Simulation summary

CsTaB2O6 (space group Pmn21) by HSE06 → calculated energy gap 5.00 eV
NaAg3Bi2O6 (space group P6322) by evGW0 → calculated energy gap 2.41 eV
Ra2HgAs2 (space group Ibam) by HSE06 → calculated energy gap 0.97 eV
In3Tl3Se2S4 (space group R-3m) by HSE06 → calculated energy gap 0.90 eV
WCs2Se4 (space group Pnma) by HSE06 → calculated energy gap 2.26 eV
alpha-quartz-type BeF2 by HSE06 → calculated energy gap 10.91 eV
SnBi2Tl2S6 (space group P-31m) by r²SCAN+rVV10 → calculated energy gap 0.18 eV
HfSeBr2 (space group C2/m) by DD-r²SCANH with spin-orbit coupling → calculated energy gap 2.75 eV
Cr2RbNS2 (space group P4/mmm) by r²SCAN → calculated energy gap 0.00 eV
K2P4S11 (space group C2) by HSE06 → calculated energy gap 3.37 eV
V2MgO6 (space group I4/mmm) by PBE → calculated energy gap 2.87 eV
HgCu2SiS4 (space group I-4) by HSE06 → calculated energy gap 1.99 eV